CoIrW₂ (space group I4/mmm) was studied in DFT-PBEsol, where its energy of formation equals -0.14 eV/atom. Within hybrid DFT (HSE06), NbRhNi4 (space group F-43m) is found to have an energy of formation of -0.15 eV/atom. Ta3Mo3Pt2 (space group R32) was studied in DFT-PBEsol, where its energy of formation equals -0.32 eV/atom. GeSbS₃ (space group R-3) was studied in r²SCAN+D3(BJ) (remark: doubtful: the reference from which the result counts may be unsound), where its energy of formation equals -0.34 eV/atom. Within DFT (LDA), KHSe (space group I4mm) is found to have an energy of formation of -0.67 eV/atom. Experimentally, KHSe (R-3m) has a formation enthalpy of -0.518 eV/atom. Within hybrid DFT (HSE06), CsPN₂ (space group Fd-3m) is found to have an energy of formation of -0.38 eV/atom. Within hybrid DFT (HSE06), FeInBaF₆ (space group P3m1) is found to have an energy of formation of -2.90 eV/atom. Bi₄Mg₅Sr (space group P-3m1) was studied in r²SCAN+rVV10 (remark: doubtful: it includes the strain energy of another functional's geometry), where its energy of formation equals -0.50 eV/atom.